| Crystal | Space group | Case | Theory | Remark | Result |
|---|---|---|---|---|---|
| alpha-Al2O3 | R-3c | Ge on Al's site next to N on O's site, charge +1, spin 1/2, about C1 symmetry, nucleus: Ge with 1 N at 1.85 Å and 5 O at 1.85 to 1.99 Å, part of the defect, 1.85 Å from the atom with the most spin | r2SCAN on HSE06 geometries | - | CQ(⁷³Ge) 34.3 MHz; net spin within the atom's Voronoi cell -0.004 electrons |
| (101)-oriented alpha-cristobalite SiO2 with 4.9 Q3 Si-OH surface sites per nm² | - | band of the torsion of OH bonded to Si (one mode per cell) at the reacting site after the step O-H* + Hf(OiPr)4 → O-Hf(OiPr)3* + iPrOH, simulation cell of 1.6 nm² | r2SCAN+rVV10 | not checked against measurements; the product may have lower forms | absolute IR intensity A per cell (E-field perpendicular to the surface) 3.5 km/mol |
| monolayer of ZrSe2 atop a polar Al2Se3 monolayer isostructural with α-In2Se3 | - | 1×1 cell on a 1×1 polar layer, mismatch taken up by the polar layer, as its dipole flips from pointing away from ZrSe2 to pointing at it | r2SCAN+rVV10 | not checked against measurements; rough, as the gap is nearly or fully closed | change in areal energy density 0.45 meV/Å²; change in electrostatic potential discontinuity (vacuum above the slab minus vacuum below it) 3.720 V; valence-band offset shift Δ[Ev(ZrSe2) − Ev(polar layer)] -1.828 eV; ΔCBO (ZrSe2 CBM − polar-layer CBM) -1.759 eV; relative electrostatic potential shift ΔV_avg (ZrSe2 atomic-site average minus polar-layer atomic-site average) 1.810 V |
| HfCpCl3 adsorbed on Si-terminated HfSi(210) (axes b < c < a) | - | - | detailed balance with unit sticking on optB88-vdW//rev-vdW-DF2 | the same calculation in rev-vdW-DF2 missed its lab check on binding energies | log10 k_des (s⁻¹) at 200 °C -5.7; log10 k_des (s⁻¹) at 300 °C -1.4; log10 k_des (s⁻¹) at 400 °C 1.5 |
| corundum-type gallium(III) oxide | - | S-for-O substitution, N_defect = 1E+20 cm-3, zero defect charge | r2SCAN + T-matrix and Boltzmann transport | this method missed its lab check | phonon thermal conductivity normal to the c-axis at 300 K 14.3 W/m-K; κL ∥ c at 300 K 15.3 W/m-K |
| monoclinic hafnia | - | defect pair of a F-for-O substitution and a Lu-for-Hf substitution, charge +1, spin 1/2, on the O site with 3 Hf at a mean 2.08 Å, about C1 symmetry, nucleus: Hf with 7 O at 2.06 to 2.18 Å, 2.13 Å from the atom with the most spin | r2SCAN on HSE06 geometries | - | net spin within the atom's Voronoi cell -0.018 electrons |
| amorphous In-Ga-Zn oxide (In:Ga:Zn = 1:2:1) | - | Ga atom (bonded to 5 O; 3.70 Å from the defect) at an O vacancy holding one H (charge -1; as H on metal; the missing O was bonded to 1 In and 2 Zn; nearest metals Zn at 1.7 Å, Zn at 1.9 Å, In at 2.3 Å, Ga at 3.3 Å and Ga at 3.7 Å) | LAK on r2SCAN geometries | such values missed their lab check; a learned potential made the glass; metals trap two of the electrons, and in HSE06 such forms are almost never as stable as charge +1; the sign means little, as η is near 1 | C_Q (e²qQ/h) of ⁷¹Ga -15.5 MHz |
| Si-Si oxidation in Si(SiH3)2F-SiH3 (Si cluster model) by aqueous H2O2 + NH3 | - | stepwise oxidation mechanism, with 3 additional explicit waters, etchant as a preformed complex at 1 M | PBE0-D3(BJ)/SMD//B3LYP-D4 | this method missed its lab check | G_rel of the reactant complex (RC) at 25 °C, with the infinitely separated reactants set to zero 29.6 kJ mol⁻¹; ΔG of the adduct intermediate with respect to the separate reactants at 25 °C 10.3 kJ mol⁻¹; Gibbs free energy change from the separate reactants to transition state 2 (Si–O bond formation, Si–Si and O–O bond rupture, H transfer) at 25 °C 25.5 kJ mol⁻¹; free energy of the product complex with respect to the isolated reactants at 25 °C -468.7 kJ mol⁻¹ |
| Ta-doped InGaZnO4 (R3m, 6.25% of Zn sites, 7.7×10²⁰ cm⁻³) | - | Ga and Zn on separate crystal planes, periodically arranged neutral dopants, cell fixed to the undoped r2SCAN one, site point group m, spin-orbit interaction omitted | r²SCAN | not checked against measurements | number of free electrons donated by each dopant atom 3 |
| HF + Ti(OH)3(NHTiF3) → TiF4 + Ti(OH)3(NH2) (in water) | - | 1 M undissociated species in pure water, implicit solvent only | LC-ωPBE-D3(BJ)/SMD//B3LYP-D4 | checked against only a few measurements; the continuum hydrates HF too weakly | reaction free energy at 25 °C -122.1 kJ mol⁻¹ |
| indium gallium oxide (amorphous, 1 In per 2 Ga) | - | O atom (bonded to 2 In and 1 Ga; to 1 In and 2 Ga without the defect; 3.13 Å from the defect) at an O vacancy (charge +2; the missing O was bonded to 1 In and 2 Ga; nearest metals In at 2.1 Å, Ga at 2.2 Å, Ga at 2.4 Å, Ga at 3.0 Å and Ga at 3.7 Å) | HSE06 on r2SCAN geometries | such values missed their lab check; a learned potential made the glass; includes a lasting rearrangement of the glass | NQCC C_Q for ¹⁷O 2.07 MHz |
| vapor-phase abstraction reaction of Al(C2H5)3 with bromine atoms producing Al(CH3CH)(C2H5)2 and HBr | - | - | CCSD(T)//ωB97X-D3(BJ) | - | ΔHr(T = 298 K) 20.7 kJ mol⁻¹ |
| gaseous NiI(NH2) | - | name: amidoiodonickel | binary-encounter-Bethe (BEB) theory on G0W0 levels//ωB97X-D3(BJ) | not checked against measurements | total electron-impact ionization cross section Q_ion(70 eV) 11.6 Å²; total electron-impact ionization cross section Q_ion(100 eV) 11.2 Å²; total electron-impact ionization cross section Q_ion(200 eV) 9.16 Å²; total electron-impact ionization cross section Q_ion(500 eV) 5.68 Å²; total electron-impact ionization cross section Q_ion(1000 eV) 3.56 Å² |
| initially bare Si(100), with buckled dimers (p(2×2)), after adding 13.5 F per nm² | - | one impact of a neutral 50 eV Ar atom, incident along the normal, on a line that passes 1.99 Å from F 0.9 Å above the top and 1.23 Å from F 0.2 Å below the top, slab at 0 K, at the moment of the greatest force on the projectile | r2SCAN+rVV10 on r2SCAN geometries | not checked against measurements; one trajectory, not a mean | E_pot relative to the resting slab plus the isolated projectile 8.85 eV |
| polar orthorhombic (Pca21) ZrO2 with La on 6.25% of the cation sites and compensating vacancies on 1.56% of the O sites | - | Zr30La2O63 SQS supercell, one configuration, matched to the polar phase's (001) plane at -2% biaxial strain, own lowest-energy orientation | r2SCAN+rVV10 | - | effective coordination number of lanthanum 6.5; average bond length lav of La 2.395 angstrom; effective coordination number of zirconium 6.6; average bond length lav of Zr 2.142 angstrom; effective coordination number of oxygen 3.3; average bond length lav of O 2.146 angstrom |
| aqueous-phase Ge–O bond scission by HF + H3O⁺ in the SiGe model cluster GeH(SiH3)2-OH | - | 3 additional explicit water molecules, 1 M preassociated etchant, associative pathway | ωB97M-V/SMD//B3LYP-D4 | this method missed its lab check; no saddle was found, so a constrained structure stands in for it | ΔG_TS2 relative to the free reactants (Ge-O breaking, T = 25 °C) 11.1 kJ mol⁻¹ |